Simulation summary

Task: estimate the ωB97X-D3(BJ) result for the reactant complex of the gas-phase abstraction Pt(acac)2 + CH3 → Pt(CH3C(O)CHC(CH2)O)(acac) + CH4 (doublet; acac: acetylacetonate).
Answer: molar entropy at 298 K and 1 bar referenced to the isolated reactants -76.3 J/(mol K), Hirshfeld partial charge summed over the first reactant's atoms 0.02 e and net spin population on the first reactant fragment 0.02

Q: What does r²SCAN on HSE06 geometries give for the Fe_Ga–Be_i complex in α-GaN (charge +1, spin 2, about Cs symmetry, nucleus: Ga with 4 N at 1.88 to 2.02 Å and 1 Be at 2.27 Å, 3.6 Å from the atom with the most spin, mean of 2 alike) (remark: the isotropic part lacks core polarization; in a test radical the isotropic part was over 25% off the all-electron value)?
A: The isotropic hyperfine parameter a(⁶⁹Ga) is 7.91 MHz and the axial hyperfine coupling constant b of ⁶⁹Ga (with A∥ = a + 2b) is 0.72 MHz.

Task: estimate the LAK on r²SCAN geometries result for a Ga atom (bonded to 4 O at 1.85 to 1.92 Å) in In-Ga-O in the amorphous phase (In:Ga at. ratio 2:1) (defect-free, quenched sample 5) (remark: such values missed their lab check; a learned potential made the glass).
Answer: ⁷¹Ga quadrupole coupling constant (C_Q) 18.9 MHz

Task: estimate the r²SCAN + one-dimensional multiphonon theory with HSE06 coupling result for In on Si's site next to S on Si's site in diamond cubic Si (Fd-3m) (net spin 0 μB at charge +1 and 1 μB at charge 0) (remark: from an extrapolated curve; other routes probably dominate; such values missed their lab check badly, and real capture can be far faster).
Answer: direct MPE electron capture cross section at 300 K (initial charge +1) 1.1e-14 cm²

Task: estimate the PBEsol on HSE06 geometries result for the Mg_Al–Mg_Al complex in wurtzite AlN (charge 0, spin 1, about Cs symmetry, nucleus: Al with 4 N at 1.87 to 1.91 Å, 4.43 Å from the atom with the most spin, mean of 2 alike) (remark: the isotropic part lacks core polarization).
Answer: ²⁷Al Fermi contact coupling A_iso -7.41 MHz and ²⁷Al anisotropic hyperfine constant b (A∥ = a + 2b) 0.35 MHz

Task: estimate the PBEsol + Kubo-Greenwood result for random substitution of iridium by ruthenium in cubic Ir (Fm-3m, No. 225) (25.0 per 100 lattice sites, atoms at rest, averaged over directions) (remark: spin-orbit coupling, which is left out, would probably raise it).
Answer: residual resistivity ρ0 2.7 uOhm cm and specific residual resistivity of the defects ρ0/c 0.11 μΩ cm per % of sites

Q: What does B2GP-PLYP-D3(BJ)//ωB97X-D3(BJ) give for the gas-phase dissociative ionization e⁻ + TeCl(SMe) → TeCl + SMe⁺ (rearranged) + 2 e⁻ (remark: not checked against measurements)?
A: The thermochemical reaction threshold ΔE(0 K) is 10.10 eV.

Task: estimate the HSE06 result for O_i near the interface between amorphous Al2O3 and β-Ga2O3(-201) (0.7 Å into the β-Ga2O3 from interface 1, bonded to 3 Ga at charge +1, bonded to 3 Ga at charge -2) (remark: one site in one model; a metastable level; the defect moves or rebonds away from this site; its depth differs with its charge; this method missed its lab check).
Answer: charge transition level (CTL) 0/-1 with the β-Ga2O3 VBM set to zero 3.88 eV, transition level below conduction band of β-Ga2O3 (0/-1) 0.31 eV, 0/-1 CTL referenced to the VBM of amorphous Al2O3 3.19 eV and trap depth below the conduction band of amorphous Al2O3, 0/-1 transition 2.25 eV

Task: estimate the HSE06 ΔSCF on r²SCAN+rVV10 geometries result for a B atom (in a molecule with no bond to the surface; bonded to 3 O) of intact adsorbed B(OMe)3 on α-cristobalite SiO2(101) with 4.9 single silanols per nm² (coverage 0.61 per nm²) (remark: its lab check passed, but had no case like this).
Answer: EB(B 1s) (adsorbate-free surface E_vac = 0, calibrated to one experimental line) 198.56 eV

Q: What does LAK on r²SCAN geometries give for a Zn atom (bonded to 4 O; 2.73 Å from the defect) at interstitial H (charge -1; as H on metal; nearest metals Zn at 1.6 Å, Zn at 2.2 Å, Zn at 2.7 Å, In at 2.8 Å and Zn at 3.0 Å) in In-Zn-O in the amorphous phase (In:Zn at. ratio 2:1) (remark: such values missed their lab check; a learned potential made the glass; usually not the lowest form at this charge; includes a lasting rearrangement of the glass)?
A: The ⁶⁷Zn NQCC (C_Q) is 22.1 MHz.

Q: What does HSE06 give for an As dangling bond (backed by one As, one Ga and one In) with O in place of the As near the interface of Al2O3 on As-terminated In0.5Ga0.5As(001) (1.3 Å into the In0.5Ga0.5As from interface 2, the lower As-terminated (001) face of In0.5Ga0.5As against Al2O3) (remark: one site in one model; shallow levels aren't counted; the defect moves or rebonds away from this site)?
A: The stable charge state at the VBM of In0.5Ga0.5As is 0.00 e and the stable charge q at the In0.5Ga0.5As conduction-band edge Fermi level position is -1 e.

Task: estimate the ωB97M-V//ωB97X-D3(BJ) result for the reactant complex of the gas-phase silylation Mo(N(CH3)2)4 + SiH2Cl2 → Mo(N(CH3)2)3(SiHCl2) + HN(CH3)2 (singlet) (remark: not checked against measurements).
Answer: 298 K enthalpy referenced to the isolated reactants -24.2 kJ mol⁻¹

Task: estimate the PBEsol ΔSCF on r²SCAN+rVV10 geometries result for a C atom (in C2H5Al; bonded to 2 H and Al) of the adsorbed product of the step O-AlMe2* + O → O-AlMe(CH2)* + OH (earlier: AlMe3 monomer binds at O-H and loses Me as CH4) on hydroxylated alpha-phase Al2O3 (0001) with 15.3 × 10¹⁴ bridging OH groups per cm² (coverage 0.73 per nm²) (remark: its lab check passed, but had no case like this; the product may have lower forms; less sure, as electrons probably drifted into a level that the hole pulls down; about the mean of a spin-split line).
Answer: EB(C 1s) (adsorbate-free surface E_vac = 0, calibrated to one experimental line) 287.88 eV

Q: What does RPBE//r²SCAN+rVV10 give for the reaction Zr* + 2 GaCl3(g) → [2 Ga in Zr's place, with 2 Cl adsorbed]* + ZrCl4(g) at a top Zr atom (originally bonded to 6 O) on clean m-ZrO2(-111) (1.33 nm² cell) (remark: not checked against measurements)?
A: The reaction energy for the conversion step is 0.24 eV.

Q: What does ωB97M-V/SMD//B3LYP-D4 give for the aqueous cleavage of the Sn-O bond of Sn(OH)-OSnOH (a cluster model of SnO) by HF (3 further explicit waters, etchant at 1 mol/L, a path on which the metal first binds the new group) (remark: this method missed its lab check; includes the metal's uptake of water; the metal may hold too few waters; forms with a further bridge, which can be much lower, were left out)?
A: The free energy of the pre-reaction complex with respect to the isolated reactants at 25 °C is -86.6 kJ mol⁻¹, the ΔG‡(TS1) vs. separated reactants (Sn–F formation, 25 °C) is -75.8 kJ mol⁻¹, the free energy at 25 °C of the intermediate with the bond unbroken and a new non-aqua ligand on the metal centre, relative to the isolated reactants is -114.1 kJ mol⁻¹ and the free energy of the product complex with respect to the isolated reactants at 25 °C is -86.1 kJ mol⁻¹.

Task: estimate the HSE06 result for the O interstitial near the SiO2/4H-SiC(11-20) interface (1.7 Å into the 4H-SiC from interface 2, bonded to 3 Si at charge +2, bonded to 1 C + 1 Si at charge -2) (remark: one site in one model; a metastable level; includes a wider rearrangement of the stack; the defect moves or rebonds away from this site; this method missed its lab check; includes rebonding).
Answer: optical charge-transition level from charge +1 to 0, relative to the 4H-SiC VBM 2.91 eV, E_rel (q: +1 → 0, after the vertical transition) 2.71 eV and ΔQ = (Σ mi ΔR_i²)^½ between charge states +1 and 0 9.6 amu^½ Å

Q: What does HISS give for a Vac_Ge center in tetragonal GeO2 (net spin 2 μB at charge -2 and 1 μB at charge -3) (remark: this method missed its lab check)?
A: The (2-/3-) level relative to the valence band maximum is 2.48 eV and the (2-/3-) level's depth below the conduction band minimum is 2.56 eV.

Q: What does optB86b-vdW on r²SCAN geometries give for vacancy-mediated Ru diffusion in cubic Mo3Al (Pm-3n, No. 223) (on Mo's site, paired with a vacancy of Mo) (remark: not checked against measurements; an upper bound; activation energies built on it missed their lab check)?
A: The migration energy along [001] is 3.25 eV, the upper bound on the migration barrier for three-dimensional diffusion is 3.34 eV and the highest saddle-point energy for solute jumps, relative to the most stable solute–vacancy pair is 3.02 eV.

Task: estimate the LAK on r²SCAN geometries result for a Zn atom (bonded to 5 O at 2.01 to 2.19 Å) in amorphous InGaZnO_x (In/Ga/Zn molar ratio 5/1/6) (defect-free, quenched sample 5) (remark: such values missed their lab check; a learned potential made the glass).
Answer: ⁶⁷Zn NQCC (C_Q) 7.1 MHz

Task: estimate the HSE06 at r²SCAN's lattice result for the N_O–Si_Y complex in bixbyite Y2O3 (charge +2, C1 symmetry).
Answer: ⟨d(Si–O)⟩ over 3 O neighbors of the defect Si 1.676 Å and bond length r(N–O) in the defect centre 1.559 Å

Task: estimate the HSE06+D3(BJ) result for an extra hydrogen atom in an interstitial position near the boundary between HfO2 (amorphous) and WS2 (monolayer) (0.4 Å into the monolayer WS2 from interface 2, bonded to 1 O at charge +1, bonded to 1 Hf at charge -1) (remark: one site in one model; one charge is only metastable; this method missed its lab check; includes rebonding).
Answer: vertical transition level εv(0 → +1) above the monolayer WS2 valence band maximum 0.53 eV, E_rel (q: 0 → +1, after the vertical transition) 3.67 eV and ΔQ = (Σ mi ΔR_i²)^½ between charge states +1 and 0 8.1 amu^½ Å

Task: estimate the r²SCAN ΔSCF result for an In atom (with a share of the trapped electrons; neighbours O at 2.09, 2.14, 2.21 and 2.22 Å; nearest metal In at 3.16 Å; 4.34 Å from the defect) at interstitial H (charge -1; as a hydroxyl; nearest metals In at 2.5 Å, In at 2.7 Å, In at 2.8 Å, In at 2.9 Å and In at 2.9 Å) in a-In2O3 (remark: not checked against measurements; a learned potential made the glass; it may ionize in a larger cell; metals trap two of the electrons, and in HSE06 such forms are almost never as stable as charge +1; includes a lasting rearrangement of the glass; without the cell's charged background, about 0.2 eV higher per unit of positive charge).
Answer: In 3d core-level binding energy shift relative to the In average in the defect-free film -0.32 eV

Task: estimate the optB88-vdW on rev-vdW-DF2 geometries result for an ordered monolayer of the amine C6H7N (R-NH2 → RNH2*, R = phenyl) on clean rutile TiO2(110) (remark: not checked against measurements; sensitive to the slab's thickness; a small difference, which magnifies errors; at one density or more, not every molecule is bonded to the surface).
Answer: reaction energy ΔEr per molecule inserted into the monolayer (from 3.49 to 5.23 molecules/nm², negative if downhill) -0.7 eV

Task: estimate the r²SCAN result for an added helium atom in amorphous Ti35Al15N50 (in one cell, at the highest saddle of the easiest endless path, with nearby atoms N 1.95, N 2.04, Ti 2.18, Ti 2.27, Ti 2.60 Å away) (remark: a learned potential made the glass).
Answer: Bader charge QB of helium -0.08 e, est. partial vol. of He 6.1 Å³, ΔM on He incorporation 0.81 Bohr magnetons and largest displacement of any host atom (here N) 0.69 Å